DFT results

α-cristobalite SiO2(101) with 4.9 single silanols per nm², reaction O-SiHCl2* + H2O + H2O → O-SiHCl(OH)* + HCl + H2O (co-reactant's ligand exchange; following O-H* + SiHCl3 → O-SiHCl2* + HCl; the grafted Si is bonded to one O of the surface), 1.63 nm² cell / ωB97M-V//r2SCAN+rVV10 (remark: not checked against measurements) / co-adsorption energy of the two molecules in the initial state, with negative values meaning binding -1.21 eV / net reaction energy including product desorption, from separated reactants to separated products -0.34 eV / reaction energy at the most stable site found, from separated reactants to separated products -0.40 eV / reaction energy from separated reactants to adsorbed products, before desorption -1.09 eV / ΔE_des for release of both gas-phase products 0.75 eV